Computed values

Formula, Symmetry, Case, Theory, Remark, Result
Nb4GeSe8, P-1, "neutral Nb vacancy (site 1 of 2), 26-atom cell", r2SCAN+rVV10, -, density of states within about 0.4 eV of the Fermi energy 0.351 states/eV per atom
Cu2SiTe4, I-42m, -, HSE06, -, density of states within about 0.4 eV of the Fermi energy 0.502 states/eV per atom
hexagonal Ni3Sn, -, "substitutional Cd impurity at the Ni site, 1 of 18 replaced", r2SCAN, -, density of states within about 0.4 eV of the Fermi energy 0.718 states/eV per atom
Ti6V2CN3, Cm, "P substituting for N (site 2 of 3), 11.1% P", PBEsol, -, density of states within about 0.4 eV of the Fermi energy 0.654 states/eV per atom
La2WMoC3, Cm, -, r2SCAN, -, density of states within about 0.4 eV of the Fermi energy 0.458 states/eV per atom
LaGe3, R-3m, "substitutional Si impurity at the Ge site (12-fold site), x_Si = 11.1%", TASK, -, density of states within about 0.4 eV of the Fermi energy 0.360 states/eV per atom
CaTaNbRu3, I4/mmm, -, HSE12s, -, density of states within about 0.4 eV of the Fermi energy 0.359 states/eV per atom; mixing energy relative to CaNb2Ru3 and CaTa2Ru3 in the P4/mmm structure 0.661 meV/atom
ordered HfS0.25SeTe0.75, P1, "substitutional Ta impurity at the Hf site (next to 2 Se and 4 Te), 1 of 8 replaced", r2SCAN+rVV10+SOC, -, density of states within about 0.4 eV of the Fermi energy 0.271 states/eV per atom
Sr3Ag11, C2/m, "substitutional Hf impurity at the Sr site (16-fold site), 1 of 6 replaced", r2SCAN, -, density of states within about 0.4 eV of the Fermi energy 0.398 states/eV per atom
Hf2Zr2C, C2/m, -, PBEsol, -, "density of states within about 0.4 eV of the Fermi energy 0.770 states/eV per atom; polycrystalline shear modulus in the Voigt-Reuss-Hill approximation 63.21 GPa; VRH Young's modulus 161.7 GPa; Poisson's ratio νH in the Hill approximation 0.279; longitudinal sound velocity vl (polycrystalline) 4.573 km s⁻¹; speed of sound (shear waves, polycrystal) 2.531 km s⁻¹"
Sn3Ge7Si2, P3m1, "substitutional Al impurity at the Sn site (next to 1 Ge and 3 Sn), 1 of 9 replaced", r2SCAN+SOC, doubtful, density of states within about 0.4 eV of the Fermi energy 0.083 states/eV per atom
LaAg4Zn8, C2/m, "neutral Zn self-interstitial, supercell size: 26 atoms", HSE06, -, density of states within about 0.4 eV of the Fermi energy 0.308 states/eV per atom
BaPdGeSi2, I4mm, "neutral Pd monovacancy, supercell size: 45 atoms", r2SCAN-L, -, density of states within about 0.4 eV of the Fermi energy 0.372 states/eV per atom
RhAl3, P4_2/mnm, -, HSE06, -, density of states within about 0.4 eV of the Fermi energy 0.156 states/eV per atom
PdAu7, Fm-3m, "Pt substituting for Pd, 1 in 4", LDA, -, density of states within about 0.4 eV of the Fermi energy 0.291 states/eV per atom
Zr4NiCu, I422, -, HISS, doubtful: the cell's symmetry or starting geometry may have kept it from a lower structure, density of states within about 0.4 eV of the Fermi energy 0.772 states/eV per atom